{"compound": "Ag3BiTe4", "space_group": "C2/m", "system": "sulfur replacing tellurium (S_Te) (next to 4 Ag and 2 Bi), site fraction 1/12", "method": "MACE-MPA-0 (machine-learned potential)", "substitution energy [eV]": 0.09}
{"compound": "V5Mn6Al", "space_group": "Immm", "system": "neutral manganese vacancy defect (Va_Mn) (next to 2 Al, 6 Mn and 6 V), 24-atom supercell, elemental reference states", "method": "PBEsol", "formation enthalpy [eV]": 2.37}
{"compound": "BaNiGe", "space_group": "Pnma", "system": "antimony replacing germanium (Sb_Ge), site fraction 1/8", "method": "vdW-DF2", "density of states N(E) averaged over approximately EF ± 0.4 eV [states/eV per atom]": 0.611}
{"compound": "ordered Hf0.6Zr0.4N", "space_group": "I4/mmm", "system": "oxygen replacing nitrogen (O_N) (next to 1 Hf and 5 Zr), site fraction 1/25", "method": "r²SCAN", "substitution energy [eV]": -1.33}
{"compound": "LiCd2InTe4", "space_group": "I-42m", "system": "tin replacing indium (Sn_In), site fraction 1/4", "method": "mBJ", "remark": "doubtful", "net spin magnetization integrated over the cell [Bohr magnetons]": 0.496, "largest local spin magnetic moment μ_spin [Bohr magnetons]": 0.070}
{"compound": "CoNiB", "space_group": "Fdd2", "system": "(010) slab, 4.6 Å thick film", "method": "HSE06", "remark": "doubtful: it includes the strain energy of another functional's geometry", "surface energy per unit area [J/m²]": 1.59}
{"compound": "Hf3CuC", "space_group": "Cmcm", "method": "PBEsol", "remark": "without LO-TO splitting", "highest optical phonon frequency at Γ [1/cm]": 592}
{"compound": "CoNi3Ge2Si2", "space_group": "Amm2", "method": "AM05", "density of states N(E) averaged over approximately EF ± 0.4 eV [states/eV per atom]": 0.276}
{"compound": "Ga5Al2Sb7", "space_group": "R3m", "system": "neutral gallium vacancy defect (Vac_Ga) (site 4 of 5), 42-atom host supercell", "method": "PBEsol+D3(BJ)", "largest local spin magnetic moment μ_spin [Bohr magnetons]": 0.204}
{"compound": "Pb5SnSe6", "space_group": "Amm2", "system": "isolated sheet, 1 layer thick", "method": "r2SCAN+rVV10", "remark": "doubtful", "CBM depth below vacuum [eV]": 2.90}
{"compound": "IrRhNiAl3", "space_group": "P3m1", "system": "mercury replacing aluminum (Hg_Al) (next to 3 Ir, 2 Ni and 3 Rh), site fraction 1/18", "method": "PBEsol", "density of states N(E) averaged over approximately EF ± 0.4 eV [states/eV per atom]": 0.494}
{"compound": "Pd5Au4Bi", "space_group": "P4/mmm", "system": "(110) slab, 9.5 Å thick film", "method": "r²SCAN", "WF [eV]": 4.91}
{"compound": "Cs2PdHgBr6", "space_group": "I4/mmm", "method": "PBEsol+DMFT", "largest long-lived d-shell local moment in the paramagnetic state [Bohr magnetons]": 0.007, "max. d-shell μ_inst [Bohr magnetons]": 0.832}
{"compound": "Ba2GeP2", "space_group": "P21/c", "system": "boron replacing germanium (B_Ge), site fraction 1/8", "method": "PBEsol", "remark": "doubtful: the moment doesn't fit the electron count, so bands are partly filled on this k-mesh", "net spin magnetization integrated over the cell [Bohr magnetons]": 0.870, "largest local spin magnetic moment μ_spin [Bohr magnetons]": 0.058}
{"compound": "Mo4Ni3", "space_group": "Cmmm", "system": "titanium replacing molybdenum (Ti_Mo) (15-fold site), site fraction 1/16", "method": "optB88-vdW", "density of states N(E) averaged over approximately EF ± 0.4 eV [states/eV per atom]": 1.136}
{"compound": "Ba2ScBiO6", "space_group": "Fm-3m", "system": "hafnium replacing bismuth (Hf_Bi), site fraction 1/4", "method": "PBEsol", "remark": "doubtful", "net spin magnetization integrated over the cell [Bohr magnetons]": 0.242, "largest local spin magnetic moment μ_spin [Bohr magnetons]": 0.018}